Simulation summary

Ca3RhIn (space group #69); r2SCAN; elastic stiffness C44 19.2 GPa; elastic stiffness C55 8.9 GPa; elastic stiffness C66 2.5 GPa
CoRuO4 (space group #14); r2SCAN+U; elastic stiffness C46 -40.5 GPa
Na2P2S6 (space group #11); r2SCAN; elastic stiffness C11 30.3 GPa; elastic stiffness C12 4.2 GPa; elastic stiffness C13 3.8 GPa; elastic stiffness C22 22.0 GPa; elastic stiffness C23 9.6 GPa; elastic stiffness C33 30.7 GPa
Y6SiAs2Se3 (space group #12); r2SCAN; elastic stiffness C44 77.1 GPa; elastic stiffness C55 45.4 GPa; elastic stiffness C66 41.8 GPa; elastic stiffness C15 17.5 GPa; elastic stiffness C25 -8.2 GPa; elastic stiffness C35 -5.4 GPa
Y5S6 (space group C2/m); r2SCAN; elastic stiffness C44 65.9 GPa; elastic stiffness C55 65.7 GPa; elastic stiffness C66 50.3 GPa; elastic stiffness C15 -22.9 GPa; elastic stiffness C25 22.1 GPa; elastic stiffness C35 -0.5 GPa
RbU(BO3)2 (space group #148); r2SCAN+U; elastic stiffness C11 133 GPa; elastic stiffness C12 28.1 GPa; elastic stiffness C13 31.6 GPa; elastic stiffness C33 32.3 GPa; elastic stiffness C44 12.3 GPa; elastic stiffness C14 4.0 GPa
Bi2InTaO7 (space group Imma); r2SCAN; elastic stiffness C44 83.4 GPa; elastic stiffness C55 54.8 GPa; elastic stiffness C66 77.8 GPa
Ca2Co2Sn2C (space group C2/m); r2SCAN; elastic stiffness C44 29.1 GPa; elastic stiffness C55 40.2 GPa; elastic stiffness C66 45.7 GPa; elastic stiffness C15 3.3 GPa; elastic stiffness C25 7.3 GPa; elastic stiffness C35 5.5 GPa
DyMn12 (space group I-4m2); r2SCAN; elastic stiffness C11 176 GPa; elastic stiffness C12 -1.7 GPa; elastic stiffness C13 31.0 GPa; elastic stiffness C33 133 GPa; elastic stiffness C44 66.1 GPa; elastic stiffness C66 42.7 GPa
Na2(SH)I (space group P21/m); r2SCAN; elastic stiffness C46 3.1 GPa
La3Cu2Sn4 (space group #12); r2SCAN; elastic stiffness C44 45.6 GPa; elastic stiffness C55 35.5 GPa; elastic stiffness C66 43.0 GPa; elastic stiffness C15 -14.9 GPa; elastic stiffness C25 -3.1 GPa; elastic stiffness C35 -12.9 GPa
RhTe2S6 (space group #12); r2SCAN+rVV10; elastic stiffness C44 15.1 GPa; elastic stiffness C55 9.3 GPa; elastic stiffness C66 7.2 GPa; elastic stiffness C15 -0.5 GPa; elastic stiffness C25 0.6 GPa; elastic stiffness C35 7.8 GPa
Bi3CuO6 (space group #10); r2SCAN; elastic stiffness C11 109 GPa; elastic stiffness C12 71.6 GPa; elastic stiffness C13 64.6 GPa; elastic stiffness C22 246 GPa; elastic stiffness C23 45.8 GPa; elastic stiffness C33 175 GPa
Ba2CrS3 (space group #62); r2SCAN+rVV10; elastic stiffness C44 22.5 GPa; elastic stiffness C55 21.5 GPa; elastic stiffness C66 30.3 GPa
CaAuInGa (space group #36); r2SCAN; elastic stiffness C11 129 GPa; elastic stiffness C12 42.6 GPa; elastic stiffness C13 59.8 GPa; elastic stiffness C22 119 GPa; elastic stiffness C23 34.5 GPa; elastic stiffness C33 98.0 GPa
TiSbS4 (space group #12); r2SCAN+rVV10; elastic stiffness C44 40.9 GPa; elastic stiffness C55 30.0 GPa; elastic stiffness C66 22.8 GPa; elastic stiffness C15 -10.7 GPa; elastic stiffness C25 -13.2 GPa; elastic stiffness C35 -38.5 GPa